[ωB97M-V//r2SCAN+rVV10] fluorinated (-111) surface of monoclinic ZrO2 with 18.0 F atoms per nm², reaction ZrH* + F* + SiH4(g) → ZrH2* + SiH3F(g) at a top Zr atom (originally bonded to already come out onto the surface, 6.4 Å from its site, and has 6 F), in a rebuilt form of the surface, 1.33 nm² cell (remark: not checked against measurements; includes a rearrangement of the surface; the surface has many rebuilt forms, and lower ones may exist; the surface is metastable, as it has a lower form): reaction energy of the ligand's uptake = 0.78 eV
[HISS] Si dangling bond (backed by three N) with P in place of the Si near the interface of Si3N4 on the polar faces of GaN, 1.0 Å into the amorphous Si3N4 from interface 2, the N face, (000-1), of GaN against Si3N4 (remark: one site in one model; a nearby site is lower; a lower state of another sort isn't counted; the same calculation in HSE06 missed its lab check): transition level above valence band of GaN (+2/0) = 1.74 eV